PBEsol gives rhombohedral Sb [R3̄m, no. 166] (+1% biaxial strain in the (0001) plane) a strain normal to the (0001) plane of -1.022 %.

PBE+D3(BJ) predicts that VSSe [P6̄m2, no. 187] (-2% biaxial strain in the (0001) plane) has a strain normal to the (0001) plane of 1.159 %.

r²SCAN gives alpha-quartz SiO2 [P3221] (-1% biaxial strain in the (0001) plane) a strain normal to the (0001) plane of 0.260 %.

PBE+D3(BJ) gives WMoSe₄ [P6̄m2, no. 187] (+2% biaxial strain in the (0001) plane) a strain normal to the (0001) plane of -0.768 %.